First-principles data

## gas-phase electron-impact dissociative ionization e + ZrCl2(OH)2 → ZrCl2(OH)⁺ + OH + 2e
r2SCAN-D4//ωB97X-D3(BJ) results
remark: not checked against measurements
thermodynamic energy threshold E_thr at 0 K: 12.61 eV